Simulation summary

monoclinic Mn3Al8CdSi (Cm) (well-separated dopants) was studied in HSE (remark: doubtful: the moment doesn't fit the electron count, so bands are partly filled on this k-mesh), where its calculated E_LUMO − E_HOMO equals 0.000 eV, its total magnetic moment per cell equals 13.17 μ_B and its largest local spin magnetic moment μ_spin equals 2.970 μ_B. Within GW (G0W0 from HSE06), a substitutional silver impurity at the copper site (Ag_Cu) in stannite-type CCdTS (site fraction 1/8) is found to have a calculated E_LUMO − E_HOMO of 0.732 eV. Within rVV10, Sb substituting for S in galena (PbS) (Fm-3m) (6.25% Sb) is found to have a calculated E_LUMO − E_HOMO of 0.000 eV. Within HISS, Ti substituting for Y in YScO4 (Cm) (12.5% Ti) is found to have a calculated E_LUMO − E_HOMO of 4.103 eV, a total magnetic moment per cell of 1 μ_B and a largest local spin magnetic moment μ_spin of 0.796 μ_B. Within PBEsol+D3(BJ)+U, a substitutional indium impurity at the cadmium site (In_Cd) (site 4 of 6) in rhombohedral Cd6HgS4Se3 (R3m) (site fraction 1/18) is found to have a calculated E_LUMO − E_HOMO of 0.000 eV. A neutral Cr vacancy in W2CrSe4Te2 (P3m1) (36-atom cell) was studied in r2SCAN+rVV10 (remark: doubtful: the moment doesn't fit the electron count, so bands are partly filled on this k-mesh), where its calculated E_LUMO − E_HOMO equals 0.000 eV. TiSn3S6Se2 (C2) was studied in GGA-PBEsol, where its calculated E_LUMO − E_HOMO equals 0.061 eV. Within HSE, monoclinic VTaO4 (P2/c) is found to have a calculated E_LUMO − E_HOMO of 2.545 eV and a largest local spin magnetic moment μ_spin of 1.658 μ_B. A substitutional germanium impurity at the indium site (Ge_In) in tetragonal TaRu2In (P4/mmm) (site fraction 1/8) was studied in GGA-PBEsol, where its calculated E_LUMO − E_HOMO equals 0.000 eV. Within DSH, a substitutional copper impurity at the silicon site (Cu_Si) (site 2 of 2) in kyanite (Al2SiO5) (site fraction 1/8) is found to have a calculated E_LUMO − E_HOMO of 3.435 eV, a total magnetic moment per cell of 3 μ_B and a largest local spin magnetic moment μ_spin of 1.282 μ_B. Within TM, a neutral vacancy on the gallium sublattice (V_Ga) (site 1 of 3) in monoclinic In5Ga3As8 (Pm) (supercell size: 32 atoms) is found to have a calculated E_LUMO − E_HOMO of 0.000 eV. Within GGA-PBEsol, Pt substituting for Cu in NaCuTiS3 (Pnma) (1 in 8) is found to have a calculated E_LUMO − E_HOMO of 0.000 eV. A substitutional chlorine impurity at the chromium site (Cl_Cr) in C40 chromium disilicide (site fraction 1/9) was studied in MS-PBEl, where its calculated E_LUMO − E_HOMO equals 0.000 eV. Within HSE, a neutral vacancy on the carbon sublattice (V_C) in rhombohedral Y2CS (R-3m) (supercell size: 28 atoms) is found to have a calculated E_LUMO − E_HOMO of 0.000 eV. Within r2SCAN+D3(BJ)-ATM, a neutral vacancy on the vanadium sublattice (v_V) in rhombohedral AgVF6 (R-3) (supercell size: 32 atoms) is found to have a calculated E_LUMO − E_HOMO of 0.000 eV. A substitutional bismuth impurity at the germanium site (Bi_Ge) in tetragonal GeSi7 (P-4m2) (site fraction 1/4) was studied in GGA-PBEsol, where its calculated E_LUMO − E_HOMO equals 0.000 eV. Within r²SCAN, trigonal Sn5Ge4Si3 (P3m1) is found to have a calculated E_LUMO − E_HOMO of 0.000 eV. Sn substituting for Sb (next to 1 Ga and 3 In) in In2Ga3PSb4 (Cm) (1 in 12) was studied in r²SCAN, where its calculated E_LUMO − E_HOMO equals 0.000 eV. orthorhombic Bi12O6GeS11 (Cmm2) was studied in HSE (remark: doubtful: the moment doesn't fit the electron count, so bands are partly filled on this k-mesh), where its calculated E_LUMO − E_HOMO equals 0.000 eV and its largest local spin magnetic moment μ_spin equals 0.333 μ_B. A neutral tellurium-on-iodine antisite defect (Te_I) in a sheet of CoTeI (supercell size: 36 atoms) was studied in HSE03, where its calculated E_LUMO − E_HOMO equals 0.000 eV, its total magnetic moment per cell equals 3.067 μ_B and its largest local spin magnetic moment μ_spin equals 0.906 μ_B. Bi substituting for Te in Nb2CSTe (P3m1) (1 in 7) was studied in r²SCAN, where its calculated E_LUMO − E_HOMO equals 0.000 eV. Within DD-RSH-CAM, a substitutional tungsten impurity at the silver site (W_Ag) in cubic silver tetracyanoborate (AgBC4N4) (P-43m) (site fraction 1/4) (remark: doubtful: the result may have an error that comes from the set-up or the analysis) is found to have a calculated E_LUMO − E_HOMO of 0.000 eV. monoclinic In6NPAs4 (C2) was studied in HSE, where its calculated E_LUMO − E_HOMO equals 0.132 eV. A substitutional mercury impurity at the indium site (Hg_In) (site 5 of 5) in trigonal In5Ga3TeSe7 (P3m1) (site fraction 1/15) was studied in r2SCAN+D3(BJ), where its calculated E_LUMO − E_HOMO equals 0.000 eV. A substitutional cadmium impurity at the copper site (Cd_Cu) in orthorhombic CuAlSnSe4 (Imma) (site fraction 1/4) was studied in r2SCAN+rVV10, where its calculated E_LUMO − E_HOMO equals 0.000 eV. Within HSE, a neutral sulfur-on-copper antisite defect (S_Cu) in hexagonal KCuS (P63/mmc) (supercell size: 24 atoms) is found to have a calculated E_LUMO − E_HOMO of 0.000 eV. Within GGA-PBEsol, triclinic Cu2CdGeSSe3 (P1) is found to have a calculated E_LUMO − E_HOMO of 0.030 eV. Within r²SCAN, As substituting for S (site 4 of 5) in Cd4Hg3S5Se2 (Cm) (1 in 15) is found to have a calculated E_LUMO − E_HOMO of 0.000 eV. A substitutional molybdenum impurity at the vanadium site (Mo_V) in orthorhombic MgVO3 (Cmcm) (site fraction 1/6) was studied in DD-PBE0, where its calculated E_LUMO − E_HOMO equals 3.121 eV, its total magnetic moment per cell equals 5 μ_B and its largest local spin magnetic moment μ_spin equals 0.802 μ_B. A neutral vacancy on the phosphorus sublattice (V_P) (site 3 of 5) in monoclinic In3Ga3P5As (Pm) (supercell size: 24 atoms) was studied in DFT-LDA, where its calculated E_LUMO − E_HOMO equals 0.000 eV. Se substituting for Cd in chalcopyrite CdSnP2 (I-42d) (25% Se) was studied in GGA-PBEsol, where its calculated E_LUMO − E_HOMO equals 0.116 eV. A neutral In-on-Te antisite in AgIn3Sb2Te2 (P-4m2) (32-atom cell) was studied in HSE, where its calculated E_LUMO − E_HOMO equals 0.000 eV.